Computed values

At the r2SCAN level, a Ga atom (bonded to 4 O; 3.96 Å from the defect) at an O vacancy holding two H (charge 0; as two H on metals; the missing O was bonded to 3 In and 1 Ga; nearest metals Ga at 1.9 Å, In at 2.3 Å, In at 2.4 Å, In at 2.8 Å and In at 3.6 Å) in amorphous InGaZnO4 of low density (5.53 g/cm³) (remark: such values missed their lab check; a learned potential made the glass; includes a lasting rearrangement of the glass) shows a ⁷¹Ga C_Q of 10.9 MHz and an asymmetry ηQ of the quadrupole coupling tensor of 0.78.